DFT results

With r2SCAN, we obtain for β-MoSi2 in P6222 a maximum thickness-shear electromechanical coupling coefficient k² of 0.1 %, a highest transverse thin-film piezoelectric coefficient e_31,f of 0.59 C m⁻² and a max. energy harvesting FoM of 0.7 GPa. With r2SCAN+rVV10 and r2SCAN, we obtain for TbAgTe2 in P-421m a maximum thickness-shear electromechanical coupling coefficient k² of 2.6 %, a highest transverse thin-film piezoelectric coefficient e_31,f of 0.63 C m⁻² and a max. energy harvesting FoM of 2.7 GPa. With r2SCAN, we obtain for BaLaGa3O7 in Cmm2 a maximum thickness-shear electromechanical coupling coefficient k² of 6.2 %, a highest transverse thin-film piezoelectric coefficient e_31,f of 0.55 C m⁻² and a max. energy harvesting FoM of 2.7 GPa. With r2SCAN, we obtain for Li3P7 in P212121 a maximum thickness-shear electromechanical coupling coefficient k² of 1.3 %, a highest transverse thin-film piezoelectric coefficient e_31,f of 0.14 C m⁻² and a max. energy harvesting FoM of 0.23 GPa. With r2SCAN, we obtain for CdSiN2 in I-42d a maximum thickness-shear electromechanical coupling coefficient k² of 2.7 %, a highest transverse thin-film piezoelectric coefficient e_31,f of 0.60 C m⁻² and a max. energy harvesting FoM of 3.8 GPa. With r2SCAN+rVV10 and r2SCAN, we obtain for Cd2TeS in I-42d a maximum thickness-shear electromechanical coupling coefficient k² of 2.1 %, a highest transverse thin-film piezoelectric coefficient e_31,f of 0.22 C m⁻² and a max. energy harvesting FoM of 0.5 GPa. With r2SCAN+rVV10 and r2SCAN, we obtain for CuPt-ordered In2AsP a maximum thickness-shear electromechanical coupling coefficient k² of 0.0 %, a highest transverse thin-film piezoelectric coefficient e_31,f of 0.02 C m⁻² and a max. energy harvesting FoM of 0 GPa. Calculations on Ca2ZnBiSb in Cmc21 with r2SCAN+rVV10 and r2SCAN yield a maximum thickness-shear electromechanical coupling coefficient k² of 12.3 %, a highest transverse thin-film piezoelectric coefficient e_31,f of 1.07 C m⁻² and a max. energy harvesting FoM of 4.3 GPa. Calculations on MgGaAlTe2Se2 in P1 with r2SCAN+rVV10 and r2SCAN yield a maximum thickness-shear electromechanical coupling coefficient k² of 1.3 %, a highest transverse thin-film piezoelectric coefficient e_31,f of 0.16 C m⁻² and a max. energy harvesting FoM of 0.3 GPa. With r2SCAN and HSE06, we obtain for BaCu2(TeO3)2Cl2 in P21 a maximum thickness-shear electromechanical coupling coefficient k² of 0.7 %, a highest transverse thin-film piezoelectric coefficient e_31,f of 0.13 C m⁻² and a max. energy harvesting FoM of 0.22 GPa. With r2SCAN, we obtain for Nb2FePtSn2 in I-42d a maximum thickness-shear electromechanical coupling coefficient k² of 13.0 %, a highest transverse thin-film piezoelectric coefficient e_31,f of 2.59 C m⁻² and a max. energy harvesting FoM of 18.3 GPa. With r2SCAN+U and HSE06, we obtain for CrHfNbO6 in P42nm a maximum thickness-shear electromechanical coupling coefficient k² of 0.3 %, a highest transverse thin-film piezoelectric coefficient e_31,f of 0.31 C m⁻² and a max. energy harvesting FoM of 0.33 GPa. Calculations on AuIn5Te8 in C2 with r2SCAN+rVV10 and r2SCAN yield a maximum thickness-shear electromechanical coupling coefficient k² of 1.2 %, a highest transverse thin-film piezoelectric coefficient e_31,f of 0.20 C m⁻² and a max. energy harvesting FoM of 0.33 GPa. With r2SCAN, we obtain for CaLa2B10O19 in C2 a maximum thickness-shear electromechanical coupling coefficient k² of 3.0 %, a highest transverse thin-film piezoelectric coefficient e_31,f of 0.42 C m⁻² and a max. energy harvesting FoM of 2.2 GPa. With r2SCAN+rVV10 and r2SCAN, we obtain for AlO(OH) in Cmc21 a maximum thickness-shear electromechanical coupling coefficient k² of 13.4 %, a highest transverse thin-film piezoelectric coefficient e_31,f of 0.82 C m⁻² and a max. energy harvesting FoM of 9.7 GPa. Calculations on TaMnCoAl in F-43m with r2SCAN yield a maximum thickness-shear electromechanical coupling coefficient k² of 0.5 %, a highest transverse thin-film piezoelectric coefficient e_31,f of 0.63 C m⁻² and a max. energy harvesting FoM of 0.83 GPa. Calculations on CaMg2MoN4 in Pmn21 with r2SCAN yield a maximum thickness-shear electromechanical coupling coefficient k² of 13.5 %, a highest transverse thin-film piezoelectric coefficient e_31,f of 1.38 C m⁻² and a max. energy harvesting FoM of 17.0 GPa. With r2SCAN and HSE06, we obtain for La3NiGaS7 in P63 a maximum thickness-shear electromechanical coupling coefficient k² of 20.8 %, a highest transverse thin-film piezoelectric coefficient e_31,f of 1.46 C m⁻² and a max. energy harvesting FoM of 10.3 GPa. With r2SCAN+rVV10 and r2SCAN, we obtain for BaSr2As4 in Fdd2 a maximum thickness-shear electromechanical coupling coefficient k² of 1.2 %, a highest transverse thin-film piezoelectric coefficient e_31,f of 0.28 C m⁻² and a max. energy harvesting FoM of 0.62 GPa. With r2SCAN+U and HSE06, we obtain for MnNbMoO6 in P42nm a maximum thickness-shear electromechanical coupling coefficient k² of 15.5 %, a highest transverse thin-film piezoelectric coefficient e_31,f of 4.90 C m⁻² and a max. energy harvesting FoM of 22.3 GPa. With r2SCAN+rVV10 and r2SCAN, we obtain for C5H8LiNO4 in P1 a maximum thickness-shear electromechanical coupling coefficient k² of 6.9 %, a highest transverse thin-film piezoelectric coefficient e_31,f of 0.35 C m⁻² and a max. energy harvesting FoM of 3.0 GPa. With r2SCAN+rVV10 and r2SCAN, we obtain for Ag2SnTeS2 in Cmc21 a maximum thickness-shear electromechanical coupling coefficient k² of 3.5 %, a highest transverse thin-film piezoelectric coefficient e_31,f of 0.41 C m⁻² and a max. energy harvesting FoM of 1.4 GPa. With r2SCAN+rVV10 and r2SCAN, we obtain for AgMgInSe3 in Cm a maximum thickness-shear electromechanical coupling coefficient k² of 3.9 %, a highest transverse thin-film piezoelectric coefficient e_31,f of 0.28 C m⁻² and a max. energy harvesting FoM of 1.0 GPa. Calculations on Al2SiSe in I-42d with r2SCAN yield a maximum thickness-shear electromechanical coupling coefficient k² of 1.0 %, a highest transverse thin-film piezoelectric coefficient e_31,f of 0.21 C m⁻² and a max. energy harvesting FoM of 0.44 GPa.